Calculated properties

Q: What does PBE give for Sc2InN3(10-10) surface in P-3m1 (t_film = 11.1 Å)?
A: The ionization energy is 3.7 eV.

Task: estimate the vdW-DF result for a 2D form of GeCr2SiTe6 in R3 (2-layer stack).
Answer: ionization energy 5.1 eV

Q: What does rSCAN give for a sheet of BiSbSe3 (remark: doubtful)?
A: The ionization energy is 6.0 eV.

Q: What does PW91 give for the (010) surface of GaAlS3 in Cc (9.6 Å film)?
A: The ionization energy is 6.2 eV.